DFT results

Crystal, Case, Theory, Remark, Shortest centre–ligand Se–N bond distance [Å], Maximum Se–N distance (central atom to ligand) [Å], θ(N–Se–N) [°]
gaseous Se(NHMe)(NEtMe)⁺, "doublet, cation of: (ethylmethylamido)(methylamido)selenium", ωB97X-D3(BJ), the ion is at best metastable, 1.772, 1.796, 101